DFT results

| formula | symmetry | theory | remark | magnetic moment [μ_B/atom] |
|---|---|---|---|---|
| Hf3NiB2 | Amm2 | DFT-PBE | - | 0.00 |
| sodium metaphosphate | P212121 | DFT-HSE06 | - | 0.00 |
| ZrNiC2 | P4/nmm | DFT-r2SCAN | - | 0.00 |
| K2MnV2O7 | C2/m | r2SCAN+U | the magnetic order is undecided | 0.42 |
| PbTe2F10 | P-4m2 | DFT-r2SCAN | - | 0.00 |
| SiAsH5 | Cmc21 | r2SCAN+D4 | - | 0.00 |
| Sr2MnO3(OH) | P21 | r2SCAN+U | the magnetic order is undecided | 0.50 |
| PdPtAg2Cd4 | P4/mmm | r2SCAN+rVV10 | - | 0.00 |
| Cs3Pb2F9 | R3m | r2SCAN+rVV10 | - | 0.00 |
| alpha-LaS2 | P21/c | vdW-DF-cx | - | 0.00 |
| Na5Co7F24 | P-1 | r2SCAN+U | - | 0.17 |
| Ta2BS2 | P-3m1 | r2SCAN+rVV10 | - | 0.00 |